Calculated properties

We ran DFT-PBE on ordered Sn0.25Si0.75O2 [C2/m, monoclinic] (applied [100]–[010] shear of +4.5%) and found that its mh* (harmonic average over directions) is 1.383 m_0, its E(ε) − E(0) is 9.586 meV per atom and its shearing stress is 7.530 GPa.
When a two-dimensional structure of indium(II) selenide (both in-plane lattice constants changed by +1.5%) is calculated with PW91, the mh* (harmonic average over directions) is 3.784 m_0.